DFT results

PBE0-D3(BJ)/SMD//B3LYP-D4 predicts that aqueous-phase oxidative attack of H2O2 on the Ge–Ge bond of a GeH(OH)2-GeH3 cluster representing germanium (extra explicit H2O: 3, etchant: 1 mol/L, reaction type: multistep oxidation) (remark: this method missed its lab check; the change with temperature is unreliable; a lower path may exist; ωB97M-V's barriers for Ge and SiGe are far above those from measured etch rates) has a per-bond log10 TST rate (rate in s⁻¹) for 1 M etchant at T = 80 °C of -7.6. r2SCAN-D4/SMD//B3LYP-D4 gives the aqueous cleavage of the Zr-O bond of Zr(OH)2F-OZr(OH)3 (a cluster model of ZrO2) by HF with H3O⁺ (3 further explicit waters, etchant at 1 mol/L, its parts already together, a path on which the metal first binds the new group) (remark: this method missed its lab check; the change with temperature is unreliable; the metal has fewer neighbors than in many solids, so may react far more easily than its film; the metal may hold too few waters; ωB97M-V's barriers on metals are below measured ones; forms with a further bridge, which can be much lower, were left out) a base-10 logarithm of the per-bond Eyring rate in s⁻¹ at 80 °C and a pre-associated etchant concentration of 1 mol L⁻¹ of 5.0. r2SCAN-D4/SMD//B3LYP-D4 predicts that the breaking of the boron–oxygen bond of B(OH)2–OSi(OH)3, a molecular model of borosilicate glass, by solvent water with the aid of H2SO4 (3 additional explicit water molecules, 1 M preassociated etchant, associative pathway) (remark: this method missed its lab check; the change with temperature is unreliable) has a base-10 logarithm of the per-bond Eyring rate in s⁻¹ at 80 °C and a pre-associated etchant concentration of 1 mol L⁻¹ of 4.0 and a base-10 logarithm of the per-bond Eyring rate in s⁻¹ at 160 °C and a pre-associated etchant concentration of 1 mol L⁻¹ of 3.6. ωB97M-V/C-PCM//B3LYP-D4 gives the aqueous cleavage of the As-O bond of As(OH)2-OAs(OH)2 (a cluster model of the native oxide of a III-V compound of As) by H3PO4 (3 further explicit waters, etchant at 1 mol/L, direct path with no adduct) (remark: this method missed its lab check; the change with temperature is unreliable) a per-bond log10 TST rate (rate in s⁻¹) for 1 M etchant at T = 80 °C of 2.5 and a per-bond log10 TST rate (rate in s⁻¹) for 1 M etchant at T = 160 °C of 2.4. DLPNO-CCSD(T)/CBS//B3LYP-D4 plus ωB97M-V/SMD solvation predicts that the breaking of the silicon–silicon bond in Si(OH)3-SiH3 (a molecular model of silicon) by the F⁻ anion with the NH4⁺ cation in water (3 additional explicit water molecules, 1 M preassociated etchant, associative pathway) (remark: this method missed its lab check; the change with temperature is unreliable) has a base-10 logarithm of the per-bond Eyring rate in s⁻¹ at 80 °C and a pre-associated etchant concentration of 1 mol L⁻¹ of 2.5. LC-ωPBE-D3(BJ)/SMD//B3LYP-D4 gives Ge-Si bond oxidation by H2O2(aq) (SiGe under native oxide, cluster model Ge(OSiH3)3-SiH3) (extra explicit H2O: 3, etchant: 1 mol/L, reaction type: multistep oxidation) (remark: this method missed its lab check; the change with temperature is unreliable; ωB97M-V's barriers for Ge and SiGe are far above those from measured etch rates) a per-bond log10 TST rate (rate in s⁻¹) for 1 M etchant at T = 80 °C of -3.4. LC-ωPBE-D3(BJ)/SMD//B3LYP-D4 gives the aqueous cleavage of the Ga-O bond of Ga(OH)F(H2O)-OGa(OH)2(H2O) (a cluster model of Ga2O3) by water (3 further explicit waters, in pure water, hydrolysis) (remark: this method missed its lab check; the change with temperature is unreliable; the metal has fewer neighbors than in many solids, so may react far more easily than its film; the metal may hold too few waters; ωB97M-V's barriers on metals are below measured ones; forms with a further bridge, which can be much lower, were left out) a log10 of the per-bond transition state theory rate in s⁻¹ at 80 °C in pure H2O of 8.0 and a log10 of the per-bond transition state theory rate in s⁻¹ at 160 °C in pure H2O of 7.0. DLPNO-CCSD(T)/CBS//B3LYP-D4 plus ωB97M-V/SMD solvation gives the aqueous cleavage of the Si-N bond of Si(OH)F2-NHSiH3 (a cluster model of silicon nitride) by HF2⁻ (3 further explicit waters, etchant at 1 mol/L, associative path) (remark: this method missed its lab check; the change with temperature is unreliable; ωB97M-V's Si-N barriers are far below those from measured etch rates) a per-bond log10 TST rate (rate in s⁻¹) for 1 M etchant at T = 80 °C of 7.6. LC-ωPBE-D3(BJ)/SMD//B3LYP-D4 predicts that Si–O scission by 2 HF(aq) in the Si(OSiH3)2F-OSiH3 cluster representing SiO2 (3 additional explicit water molecules, 1 M preassociated etchant, associative pathway) (remark: this method missed its lab check; the change with temperature is unreliable) has a base-10 logarithm of the per-bond Eyring rate in s⁻¹ at 80 °C and a pre-associated etchant concentration of 1 mol L⁻¹ of 1.7. PBE0-D3(BJ)/SMD//B3LYP-D4 predicts that the aqueous cleavage of the Si-O bond of Si(OH)3-OSO2OH (a cluster model of SiO2 in sulfuric acid) by water (pure water, 3 explicit water molecules added, via the associative pathway) (remark: this method missed its lab check; the change with temperature is unreliable) has a log10 of the per-bond transition state theory rate in s⁻¹ at 80 °C in pure H2O of 6.7 and a log10 of the per-bond transition state theory rate in s⁻¹ at 160 °C in pure H2O of 7.7. DLPNO-CCSD(T)/CBS//B3LYP-D4 plus ωB97M-V/SMD solvation gives the aqueous cleavage of the Si-Si bond of SiH3-SiH3 (a cluster model of silicon) by two HF (3 further explicit waters, etchant at 1 mol/L, its parts already together, direct path with no adduct) (remark: this method missed its lab check; the change with temperature is unreliable) a base-10 logarithm of the per-bond Eyring rate in s⁻¹ at 80 °C and a pre-associated etchant concentration of 1 mol L⁻¹ of -7.7. PBE0-D3(BJ)/SMD//B3LYP-D4 gives the aqueous oxidation of the Si-Si bond of SiH2(OH)-SiH2CH3 (a cluster model of carbon-doped silicon) by H2O2 (extra explicit H2O: 3, etchant: 1 mol/L, reaction type: multistep oxidation) (remark: this method missed its lab check; the change with temperature is unreliable) a per-bond log10 TST rate (rate in s⁻¹) for 1 M etchant at T = 80 °C of -3.3. ωB97M-V/C-PCM//B3LYP-D4 gives the aqueous cleavage of the Si-Si bond of SiH3-SiH3 (a cluster model of silicon) by OH⁻ with N(CH3)4⁺ (3 further explicit waters, etchant at 1 mol/L, its parts already together, associative path) (remark: this method missed its lab check; the change with temperature is unreliable) a base-10 logarithm of the per-bond Eyring rate in s⁻¹ at 80 °C and a pre-associated etchant concentration of 1 mol L⁻¹ of 6.0. LC-ωPBE-D3(BJ)/SMD//B3LYP-D4 predicts that Al-O bond scission in Al(OH)2(H2O)-OSi(OH)3 (Al silicate cluster model) by H2O2 in water without O-O bond cleavage (pathway with the entering group first bound to the metal, at 1 M etchant with 3 more explicit waters) (remark: this method missed its lab check; the change with temperature is unreliable; the metal has fewer neighbors than in many solids, so may react far more easily than its film; the metal may hold too few waters; ωB97M-V's barriers on metals are below measured ones; forms with a further bridge, which can be much lower, were left out) has a per-bond log10 TST rate (rate in s⁻¹) for 1 M etchant at T = 80 °C of 2.8. LC-ωPBE-D3(BJ)/SMD//B3LYP-D4 predicts that neutral Ga–As bond hydrolysis in Ga(OH)2(H2O)–AsH2 (GaAs cluster model) in water (hydrolytic cleavage in neat water with 2 additional explicit waters) (remark: this method missed its lab check; the change with temperature is unreliable; the metal has fewer neighbors than in many solids, so may react far more easily than its film; the metal may hold too few waters; ωB97M-V's barriers on metals are below measured ones) has a log10 of the per-bond transition state theory rate in s⁻¹ at 80 °C in pure H2O of 1.7 and a log10 of the per-bond transition state theory rate in s⁻¹ at 160 °C in pure H2O of 2.0. r2SCAN-D4/SMD//B3LYP-D4 gives the reaction of H3PO4 with GaCl2(H2O)–PH2 (model compound for GaP) that cleaves the Ga–P linkage in aqueous solution (pathway with the entering group first bound to the metal, at 1 M etchant with 3 more explicit waters) (remark: this method missed its lab check; the change with temperature is unreliable; the metal has fewer neighbors than in many solids, so may react far more easily than its film; the metal may hold too few waters; ωB97M-V's barriers on metals are below measured ones) a per-bond log10 TST rate (rate in s⁻¹) for 1 M etchant at T = 80 °C of 6.0 and a per-bond log10 TST rate (rate in s⁻¹) for 1 M etchant at T = 160 °C of 5.3. ωB97M-V/C-PCM//B3LYP-D4 gives the aqueous cleavage of the Si-O bond of Si-OH at a corner of the cube Si8O12, whose other corners bear H (a cluster model of SiO2) by HF with H3O⁺ (3 additional explicit water molecules, 1 M preassociated etchant, associative pathway) (remark: this method missed its lab check; the change with temperature is unreliable) a base-10 logarithm of the per-bond Eyring rate in s⁻¹ at 80 °C and a pre-associated etchant concentration of 1 mol L⁻¹ of -1.3. ωB97M-V/C-PCM//B3LYP-D4 gives the breaking of the Si-N bond by F⁻(aq) in silicon nitride modeled as the cluster SiF3-NHSiH3 (1 further explicit water, etchant at 1 mol/L, associative path) (remark: this method missed its lab check; the change with temperature is unreliable; another path, with a much lower barrier, may be taken instead; with so few waters the separated reactants lie too high, so the etchant seems too reactive; ωB97M-V's Si-N barriers are far below those from measured etch rates) a per-bond log10 TST rate (rate in s⁻¹) for 1 M etchant at T = 80 °C of 2.5. r2SCAN-D4/SMD//B3LYP-D4 predicts that the aqueous cleavage of the Ga-P bond of Ga(OH)2(H2O)-PH2 (a cluster model of GaP) by water (4 further explicit waters, in pure water, hydrolysis) (remark: this method missed its lab check; the change with temperature is unreliable; the metal has fewer neighbors than in many solids, so may react far more easily than its film; the metal may hold too few waters; ωB97M-V's barriers on metals are below measured ones) has a log10 of the per-bond transition state theory rate in s⁻¹ at 80 °C in pure H2O of 4.0 and a log10 of the per-bond transition state theory rate in s⁻¹ at 160 °C in pure H2O of 5.2. LC-ωPBE-D3(BJ)/SMD//B3LYP-D4 gives the aqueous oxidation of the Si-H bond of Si(SiH3)(NH2)(OH)-H (a cluster model of silicon with nitrogen) by HO2⁻ (extra explicit H2O: 3, etchant: 1 mol/L, reaction type: multistep oxidation) (remark: this method missed its lab check; the change with temperature is unreliable; probably overstates the barrier, as another protonated group would leave first) a per-bond log10 TST rate (rate in s⁻¹) for 1 M etchant at T = 80 °C of 0.3. ωB97M-V/C-PCM//B3LYP-D4 gives the H3PO4-aided reaction of Si(NHSiH3)3-NH2 (SiN cluster model) with liquid water to break the Si-N bond (associative attack at 1 molar etchant, with 3 more water molecules included explicitly) (remark: this method missed its lab check; the change with temperature is unreliable; ωB97M-V's Si-N barriers are far below those from measured etch rates) a per-bond log10 TST rate (rate in s⁻¹) for 1 M etchant at T = 80 °C of 5.4 and a per-bond log10 TST rate (rate in s⁻¹) for 1 M etchant at T = 160 °C of 4.7. PBE0-D3(BJ)/SMD//B3LYP-D4 predicts that the aqueous Hf(OH)3-OHf(OH)3 + HF + H3O⁺ reaction (Hf–O cleavage, HfO2 cluster model) (3 extra explicit H2O, [preassociated etchant] = 1 M, via initial coordination of the entering group to the metal) (remark: this method missed its lab check; the change with temperature is unreliable; the metal has fewer neighbors than in many solids, so may react far more easily than its film; the metal may hold too few waters; ωB97M-V's barriers on metals are below measured ones; forms with a further bridge, which can be much lower, were left out) has a base-10 logarithm of the per-bond Eyring rate in s⁻¹ at 80 °C and a pre-associated etchant concentration of 1 mol L⁻¹ of 3.8. PBE0-D3(BJ)/SMD//B3LYP-D4 gives the breaking of the silicon–silicon bond in Si(GeH3)(SiH3)(OH)-SiH3 (a molecular model of SiGe) by the F⁻ ion in water (associative attack at 1 molar etchant, with 3 more water molecules included explicitly) (remark: this method missed its lab check; the change with temperature is unreliable) a per-bond log10 TST rate (rate in s⁻¹) for 1 M etchant at T = 80 °C of 0.3. PBE0-D3(BJ)/SMD//B3LYP-D4 gives the rupture of the Si–N bond of Si(NH2)2(OH)-NHSiH3 (a molecular model of silicon nitride) by the OH⁻ anion together with the N(CH3)4⁺ cation in water (3 additional explicit water molecules, 1 M preassociated etchant, associative pathway) (remark: this method missed its lab check; the change with temperature is unreliable; ωB97M-V's Si-N barriers are far below those from measured etch rates) a base-10 logarithm of the per-bond Eyring rate in s⁻¹ at 80 °C and a pre-associated etchant concentration of 1 mol L⁻¹ of 2.9. PBE0-D3(BJ)/SMD//B3LYP-D4 predicts that the aqueous cleavage of the Si-N bond of Si(NHSiH3)(OSiH3)(OH)-NHSiH3 (a cluster model of silicon oxynitride) by acid hydrolysis with H3O⁺ (3 further explicit waters, etchant at 1 mol/L, associative path) (remark: this method missed its lab check; the change with temperature is unreliable; ωB97M-V's Si-N barriers are far below those from measured etch rates) has a per-bond log10 TST rate (rate in s⁻¹) for 1 M etchant at T = 80 °C of 3.3 and a per-bond log10 TST rate (rate in s⁻¹) for 1 M etchant at T = 160 °C of 3.3. LC-ωPBE-D3(BJ)/SMD//B3LYP-D4 predicts that the reaction of HF with In(OH)2(H2O)–PH2 (model compound for InP) that cleaves the In–P linkage in aqueous solution (no further explicit waters, etchant at 1 mol/L, a path on which the metal first binds the new group) (remark: this method missed its lab check; the change with temperature is unreliable; the metal has fewer neighbors than in many solids, so may react far more easily than its film; the metal may hold too few waters; ωB97M-V's barriers on metals are below measured ones) has a per-bond log10 TST rate (rate in s⁻¹) for 1 M etchant at T = 80 °C of -0.1. LC-ωPBE-D3(BJ)/SMD//B3LYP-D4 predicts that the cleavage of the Si-N bond in Si(OH)3-NHSiH3 (Si3N4 cluster model) by aqueous HF in the presence of H3PO4 (3 additional explicit water molecules, 1 M preassociated etchant, associative pathway) (remark: this method missed its lab check; the change with temperature is unreliable; ωB97M-V's Si-N barriers are far below those from measured etch rates) has a base-10 logarithm of the per-bond Eyring rate in s⁻¹ at 80 °C and a pre-associated etchant concentration of 1 mol L⁻¹ of 4.5 and a base-10 logarithm of the per-bond Eyring rate in s⁻¹ at 160 °C and a pre-associated etchant concentration of 1 mol L⁻¹ of 4.0. PBE0-D3(BJ)/SMD//B3LYP-D4 predicts that the wet-etch step in which aqueous Cl⁻ breaks the Ti-O bond of the TiO2 cluster model Ti(OH)3-OTi(OH)3 (pathway with the entering group first bound to the metal, at 1 M etchant with 3 more explicit waters) (remark: this method missed its lab check; the change with temperature is unreliable; the metal has fewer neighbors than in many solids, so may react far more easily than its film; the metal may hold too few waters; ωB97M-V's barriers on metals are below measured ones; forms with a further bridge, which can be much lower, were left out) has a per-bond log10 TST rate (rate in s⁻¹) for 1 M etchant at T = 80 °C of 3.0. ωB97M-V/C-PCM//B3LYP-D4 gives Si nitride Si-N scission by HCl (Si(OH)3-N(SiH3)2 cluster, aqueous phase) (direct mechanism with no adduct intermediate, 3 additional explicit waters, preformed etchant complex at 1 mol/L) (remark: this method missed its lab check; the change with temperature is unreliable; ωB97M-V's Si-N barriers are far below those from measured etch rates) a base-10 logarithm of the per-bond Eyring rate in s⁻¹ at 80 °C and a pre-associated etchant concentration of 1 mol L⁻¹ of 4.1. ωB97M-V/C-PCM//B3LYP-D4 gives H2F3⁻-mediated Si–O bond scission in the SiO2 model cluster Si(OSiH3)2(OH)-OSiH3 in water (associative attack at 1 molar etchant, with 3 more water molecules included explicitly) (remark: this method missed its lab check; the change with temperature is unreliable) a per-bond log10 TST rate (rate in s⁻¹) for 1 M etchant at T = 80 °C of 3.2. PBE0-D3(BJ)/SMD//B3LYP-D4 gives neutral Y–O bond hydrolysis in Y(OH)F(H2O)–OY(OH)2(H2O) (Y2O3 cluster model) in water (hydrolytic cleavage in neat water with 3 additional explicit waters) (remark: this method missed its lab check; the change with temperature is unreliable; the metal has fewer neighbors than in many solids, so may react far more easily than its film; the metal may hold too few waters; ωB97M-V's barriers on metals are below measured ones; forms with a further bridge, which can be much lower, were left out) a log10 of the per-bond transition state theory rate in s⁻¹ at 80 °C in pure H2O of 7.2 and a log10 of the per-bond transition state theory rate in s⁻¹ at 160 °C in pure H2O of 7.9. DLPNO-CCSD(T)/CBS//B3LYP-D4 plus ωB97M-V/SMD solvation predicts that Si-Si scission by F⁻(aq) (Si model cluster: Si(SiH3)(OH)F-SiH3) (associative attack at 1 molar etchant, with 3 more water molecules included explicitly) (remark: this method missed its lab check; the change with temperature is unreliable) has a per-bond log10 TST rate (rate in s⁻¹) for 1 M etchant at T = 80 °C of 3.5.